Relaxed structures from a DFT study of these cases:
- Sc in place of one Ir atom 0.3 Å below the Al/Ir-terminated IrAl(110) surface
- Sc in place of one Ir atom 2.3 Å below the Al/Ir-terminated IrAl(110) surface
- Sc in place of one Ir atom 4.4 Å below the Al/Ir-terminated IrAl(110) surface

They can include metastable forms, forms that only their symmetry keeps from distorting, and reference structures, such as a clean host or a free molecule. Many lattices were held, and may come from another functional. Learned potentials proposed many of the starting structures, and made any amorphous part.

A slab (24 Al, 23 Ir and 1 Sc atoms), relaxed in rev-vdW-DF2 with the first 16 atoms held:
48
Lattice="7.3646 0 0 -2.4549 6.9434 0 0 0 24.1" pbc="T T F"
Al 3.682 0 5.5
Ir 6.137 0.868 5.5
Al 1.227 1.736 5.5
Ir 3.682 2.604 5.5
Al -1.227 3.472 5.5
Ir 1.227 4.34 5.5
Al 3.682 5.207 5.5
Ir -1.227 6.075 5.5
Al 0 0 7.626
Ir 2.455 0.868 7.626
Al 4.91 1.736 7.626
Ir 0 2.604 7.626
Al 2.455 3.472 7.626
Ir 4.91 4.34 7.626
Al 0 5.207 7.626
Ir 2.455 6.075 7.626
Al 3.68 0.004 9.74
Al 1.232 1.735 9.74
Al -1.22 3.469 9.729
Al 3.677 5.213 9.729
Ir 6.138 0.87 9.756
Ir 3.687 2.61 9.758
Ir 1.229 4.341 9.756
Ir -1.23 6.072 9.758
Ir 4.912 4.342 11.843
Al 0.016 0.005 11.903
Ir 2.457 0.871 11.875
Al 4.899 1.737 11.904
Ir 0.004 2.606 11.854
Al 2.46 3.461 11.904
Al 0 5.224 11.904
Ir 2.455 6.08 11.854
Ir 6.14 0.871 13.957
Ir 3.697 2.625 14.023
Al 6.106 3.498 13.959
Ir 1.23 4.344 13.957
Al 3.718 5.187 13.958
Ir -1.238 6.06 14.022
Al 1.204 1.758 14.054
Al 1.256 6.929 14.053
Ir 2.457 0.871 16.038
Ir -0.26 2.79 16.017
Ir 2.717 5.892 16.017
Al 0.004 0.28 16.298
Al 4.91 1.456 16.299
Al 2.191 3.379 16.3
Al 0.263 5.305 16.297
Sc 4.91 4.339 16.535

A slab (24 Al, 23 Ir and 1 Sc atoms), relaxed in rev-vdW-DF2 with the first 16 atoms held:
48
Lattice="7.3646 0 0 -2.4549 6.9434 0 0 0 24.1" pbc="T T F"
Al 3.682 0 5.5
Ir 6.137 0.868 5.5
Al 1.227 1.736 5.5
Ir 3.682 2.604 5.5
Al -1.227 3.472 5.5
Ir 1.227 4.34 5.5
Al 3.682 5.207 5.5
Ir -1.227 6.075 5.5
Al 0 0 7.626
Ir 2.455 0.868 7.626
Al 4.91 1.736 7.626
Ir 0 2.604 7.626
Al 2.455 3.472 7.626
Ir 4.91 4.34 7.626
Al 0 5.207 7.626
Ir 2.455 6.075 7.626
Al 1.23 1.727 9.742
Al -1.23 3.481 9.742
Al 3.692 5.208 9.742
Al 1.218 6.943 9.742
Ir 6.134 0.87 9.752
Ir 3.682 2.604 9.753
Ir 1.231 4.337 9.753
Ir -1.227 6.075 9.753
Ir 0 2.603 11.843
Ir 2.455 6.075 11.843
Al 0.001 -0.001 11.894
Ir 2.465 0.882 11.91
Al 4.891 1.748 11.878
Al 2.473 3.458 11.878
Ir 4.9 4.325 11.91
Al 0 5.208 11.895
Ir 6.06 0.921 13.929
Ir 1.304 4.284 13.929
Al 1.107 1.688 14.036
Al -1.108 3.518 14.036
Al 3.686 5.335 14.037
Ir -1.227 6.075 14
Al 1.223 6.814 14.036
Sc 3.682 2.603 14.349
Ir 2.508 0.942 16.041
Ir 4.856 4.263 16.041
Ir -0.002 2.601 16.09
Ir 2.453 6.073 16.09
Al 7.337 0.017 16.22
Al 0.026 5.187 16.22
Al 5.048 1.635 16.667
Al 2.314 3.568 16.667

A slab (24 Al, 23 Ir and 1 Sc atoms), relaxed in rev-vdW-DF2 with the first 16 atoms held:
48
Lattice="7.3646 0 0 -2.4549 6.9434 0 0 0 24.1" pbc="T T F"
Al 3.682 0 5.5
Ir 6.137 0.868 5.5
Al 1.227 1.736 5.5
Ir 3.682 2.604 5.5
Al -1.227 3.472 5.5
Ir 1.227 4.34 5.5
Al 3.682 5.207 5.5
Ir -1.227 6.075 5.5
Al 0 0 7.626
Ir 2.455 0.868 7.626
Al 4.91 1.736 7.626
Ir 0 2.604 7.626
Al 2.455 3.472 7.626
Ir 4.91 4.34 7.626
Al 0 5.207 7.626
Ir 2.455 6.075 7.626
Al 1.203 1.753 9.684
Al 6.13 3.477 9.749
Al 3.69 5.202 9.749
Al 1.251 6.926 9.684
Ir 6.137 0.868 9.761
Ir 3.668 2.583 9.801
Ir 1.227 4.339 9.761
Ir -1.213 6.096 9.801
Al 5.025 1.798 11.916
Ir 0.093 2.537 11.884
Al 2.475 3.601 11.916
Ir 4.91 4.34 11.9
Al -0.02 5.078 11.916
Ir 2.362 6.141 11.883
Al 4.795 6.881 11.916
Sc 2.455 0.868 11.99
Ir 3.653 2.562 13.934
Ir -1.197 6.118 13.935
Ir 6.137 0.868 14.004
Ir 1.227 4.339 14.004
Al 6.125 3.481 14.114
Al 3.695 5.199 14.114
Al 1.168 1.777 14.244
Al 1.286 6.902 14.244
Ir 4.91 4.341 16.116
Ir 2.456 0.869 16.157
Ir -0.048 2.641 16.154
Ir 2.506 6.043 16.154
Al 0.009 0.015 16.383
Al 4.902 1.724 16.383
Al 2.446 3.461 16.382
Al 0.01 5.222 16.383
